DFT results

ordered PtTe0.5Se0.5 (No. 123); TPSS (remark: doubtful: it includes the strain energy of another functional's geometry); formation energy from the elements 0.02 eV per atom
SrMgSCl2 (P2/m); rVV10; Hill-averaged shear modulus G_H 9.22 GPa; polycrystalline Young's modulus (Hill) 24.88 GPa; VRH Poisson's ratio 0.349
HfMoS3Te (No. 156), lattice fixed to that of HfZrS3Te; PBEsol+DMFT; maximum long-time d-shell magnetic moment in the paramagnetic phase 1.669 μ_B; max. instantaneous d moment 2.353 μ_B
MgCdZn4Se6 (P3m1); SevenNet-l3i5 (machine-learned potential); V/N 25.2 Å³ per atom
Al5P2As3 (I-4m2), at 4 GPa; PBEsol; E_onset (α = 10 μm⁻¹) 3.194 eV; reflectance R at λ = 589 nm 30.23 %; index of refraction at 589 nm 3.443; extinction coefficient at 589 nm 0.002; index of refraction at 193 nm 1.140; extinction coefficient at 193 nm 2.675
B5SbAs4 (R3m); r²SCAN-L; hole effective mass m_h* harmonically averaged over directions 0.278 m₀
GeClI (Pnma); LDA (remark: doubtful: it includes the strain energy of another functional's geometry); formation energy from the elements -0.79 eV per atom
Ca2Pt2Zn (No. 71); r2SCAN; near-Fermi-level density of states (DOS, window half-width ≈ 0.2 eV) 0.394 states/eV per atom; Hill-averaged shear modulus G_H 37.34 GPa; polycrystalline Young's modulus (Hill) 98.07 GPa; VRH Poisson's ratio 0.313; longitudinal acoustic velocity (polycrystalline average) 4.012 km/s; shear sound speed (polycrystalline) 2.092 km/s
C5H4N2O2 (No. 11); HSE06+BSE; binding energy of the lowest zero-momentum exciton 2.617 eV; lowest optically allowed excitonic transition energy 3.508 eV
KMnBiCl6 (No. 149), collinear AFM, moments changing sign from one (10-10) plane to the next; r2SCAN; magnetic moment per atom 0.00 μB per atom
AgMnI4 (No. 5); PBEsol (remark: not the ground state); near-Fermi-level density of states (DOS, window half-width ≈ 0.4 eV) 0.627 states/eV per atom; largest single-site spin moment (m_max) 3.769 μ_B
Cd2Al2Te4Se (No. 164); rev-vdW-DF2; formation energy from the elements -0.37 eV per atom
ordered HgS0.25Te0.75 (No. 215), ε_biax = +1.5% in the (001) plane, all other strains zero; PBEsol; ΔE vs. the undeformed cell 4.023 meV atom⁻¹; average in-plane normal stress (+ tensile, − compressive) 1.322 GPa
ScSbSe3, nanosheet; r2SCAN; lowest zone-center optical phonon frequency (negative if imaginary) 54.19 cm⁻¹
EuMg5 (No. 191); r2SCAN (remark: without LO-TO splitting); highest Γ-point phonon frequency 301 cm⁻¹
Ti4N3 (No. 139); LAK; V/N 11.1 Å³ per atom
LiCa2AgP2 (No. 187); r2SCAN; V/N 20.2 Å³ per atom
Ni2CoSn (No. 216); MGGAC; magnetic moment per atom 0.52 μB per atom
iron digermanide (No. 123), FM state; r2SCAN (remark: doubtful); elastic stiffness constant C11 89.83 GPa; elastic stiffness constant C12 145.8 GPa; elastic stiffness constant C13 26.19 GPa; elastic stiffness constant C33 188.8 GPa; elastic stiffness constant C44 57.78 GPa
ordered Ga0.5Al0.5P0.5Sb0.5 (No. 156); LDA; B_0 66 GPa
CaTi2O4 (No. 63), (001) plane strained biaxially by -0.5%; PBEsol+DMFT; computed electronic band gap 0.00 eV
ordered Sn0.75Ge0.25Te (No. 65); PET-OMat-S (machine-learned potential); energy relative to the P2/c ordering 2.565 meV atom⁻¹
ordered Rb1.5K0.5ZnPb (No. 6), ε_biax = -2.25% in the (001) plane, all other strains zero; PBEsol; computed electronic band gap 0.31 eV
Pb7SnSe8 (No. 225), (001) plane strained biaxially by -0.5%; PBEsol; computed electronic band gap 0.00 eV
ZrMoSi (No. 62), (001) plane strained biaxially by -0.75%; r2SCAN; V/N 16.7 Å³ per atom
elemental tantalum (No. 229), shear strain of +2.25% between the [001] and [110] directions; HSE06; near-Fermi-level density of states (DOS, window half-width ≈ 0.2 eV) 1.080 states/eV per atom; Fermi-surface average of v_F 7.018 10⁵ m/s
In4SiC4 (No. 186); HSEsol; computed electronic band gap 0.47 eV
CoNiCu3 (No. 42), Fmm2 ordered phase; r2SCAN; near-Fermi-level density of states (DOS, window half-width ≈ 0.4 eV) 0.579 states/eV per atom; spin polarization P close to the Fermi level -49.89 %; largest single-site spin moment (m_max) 1.969 μ_B; energy relative to the I4mm ordering 0.281 meV atom⁻¹
La4IrRh3Au2 (No. 8), uniaxially strained by +1.5% along [100]; r2SCAN; V/N 23.3 Å³ per atom
YRh2GaGe (P4/nmm); r2SCAN; V/N 17.5 Å³ per atom
MnPd2 (No. 12); r2SCAN; magnetic moment per atom 0.00 μB per atom
In2Si2P3Br3, sheet, on the lattice of Al2Si2P3Br3; LDA (remark: doubtful); ionization energy 5.54 eV